Computed values

Q: What does PBEsol give for a Pb-for-As substitution (next to 3 Hf and 6 Ru) in Hf$_{3}$Ru$_{3}$As$_{2}$P [P3, #143] (1 out of 6)?
A: The density of electronic states g(E) within roughly 0.4 eV on either side of the Fermi level is 0.472 states/eV per atom.

Task: estimate the PBE result for TiTaAl4 [Amm2].
Answer: density of electronic states g(E) within roughly 0.4 eV on either side of the Fermi level 0.428 states/eV per atom

Task: estimate the r2SCAN result for Nb substituting for Mo in MoReS2Te2 [Imm2] (1 in 4).
Answer: density of electronic states g(E) within roughly 0.4 eV on either side of the Fermi level 0.433 states/eV per atom

Task: estimate the LDA result for Al substituting for Si (3-fold site) in Si2CGe [Pmn21] (25% Al) (remark: doubtful).
Answer: density of electronic states g(E) within roughly 0.4 eV on either side of the Fermi level 0.082 states/eV per atom